Simulation summary

Q: What does r²SCAN give for Be3HgZn3S7 (space group R3m)?
A: The hole mass (harmonic mean over directions) is 0.787 m_e.

Q: What does GGA-PBEsol give for SrPd5Ge2 (space group Immm)?
A: The density of states within about 0.2 eV of the Fermi level is 0.410 states/eV per atom.

Q: What does HSE06 give for MgHgS2 (space group P3m1)?
A: The calculated smallest direct gap is 1.752 eV and the hole mass (harmonic mean over directions) is 0.415 m_e.

Q: What does HISS give for Sr3C (space group Cmme) (on the lattice of Ba3C)?
A: The calculated band gap is 0.00 eV.

Task: estimate the LDA result for CdGeN2 (space group R-3m).
Answer: density of states within about 0.2 eV of the Fermi level 0.179 states/eV per atom and mean Fermi velocity 2.599 10⁵ m/s

Task: estimate the r²SCAN result for CoNi5S8 (space group F-43m) (ε_[110] = +0.8%, uniaxial).
Answer: density of states within about 0.4 eV of the Fermi level 0.547 states/eV per atom, energy relative to the unstrained cell 0.393 meV/atom and uniaxial stress, positive in tension 1.184 GPa

Q: What does optB88-vdW give for ε-Ag3Sn (space group Pmmn)?
A: The formation energy is 0.01 eV per atom.
Experiment gives Ag3Sn (Pmmn) a formation enthalpy of -16.7 kJ/mol, or -0.0433 eV/atom (ε, 298 K, nominal composition Ag0.744Sn0.256, tin solution calorimetry).

Q: What does HSE06 give for La2InGaC2O2 (space group P3m1)?
A: The calculated band gap is 2.30 eV.

Task: estimate the r2SCAN+rVV10 result for Mo4Te7Se (space group Cm) (-1.2% biaxial strain in the (100) plane) (remark: doubtful).
Answer: hole mass (harmonic mean over directions) 0.801 m_e

Task: estimate the GGA-PBEsol result for RbPbCl3 (space group R-3) ((11-20) biaxial strain, ε = -0.8%).
Answer: volume 35.2 Å³ per atom

Q: What does r2SCAN+D3(BJ) give for 4Hb-TaS2 ((0001) biaxial strain, ε = +0.5%)?
A: The strain normal to the (0001) plane is -0.196 %.

Q: What does r2SCAN+rVV10 give for Pb2H7NS (space group Cc)?
A: The hole mass (harmonic mean over directions) is 0.821 m_e.

Q: What does PET-MAD-S 1.6 (machine-learned potential) give for BaLiPt (space group P4/nmm)?
A: The lowest optical phonon at the zone centre (negative if imaginary) is 52.54 cm⁻¹.

Q: What does r²SCAN give for Ba6Au3Sb2As (space group C2/c)?
A: The mean electron effective mass is 0.18 electron masses.

Q: What does HSE06 give for TiNi5Cu2 (space group I4/mmm) (+1.6% biaxial strain in the (001) plane, other dimensions held)?
A: The calculated band gap is 0.00 eV.

Q: What does HSE06 give for La2Rh4CoBi3 (space group P-4m2)?
A: The volume is 21.8 Å³ per atom.